Formula; Symmetry; Case; Theory; V/N [Å³/atom]
trigonal indium arsenate; P3₁21; (0001) biaxial strain, ε = +0.8%; CHGNet 0.3.0+D3(BJ) (machine-learned potential); 13.9
trigonal ordered CdSe₀.₇₅Te₀.₂₅; P3m1; -; DFT-LDA; 29.0